Cd$_3$Zn$_5$S$_8$ [Pm] / PBE+D3(BJ) / V/N 21.3 Å3/atom
monoclinic ordered ZnTe0.25S0.25Se0.5 [#8] / PBE / V/N 24.7 Å3/atom
ZnPb$_3$ [Pm-3m] / MACE-MPA-0 (machine-learned potential) / V/N 28.5 Å3/atom
zinc blende SiGe / PBEsol / V/N 21.9 Å3/atom
Al$_4$P$_3$As [R3m] / r2SCAN / V/N 21.1 Å3/atom
InGa$_3$Sb$_3$As [Amm2] / PBE / V/N 30.1 Å3/atom
BiInSe$_3$ [C2/m] / LDA / V/N 25.8 Å3/atom
NiCuSe2S2 [P2/m] / SevenNet-l3i5 (machine-learned potential) / V/N 17.5 Å3/atom